Q: What does vdW-DF-C09 give for the (010) surface of La2Ni2Ga [C2/c] (11.0 Å film)?
A: The DOS near E_F (about ±0.2 eV) is 0.841 states/eV per atom.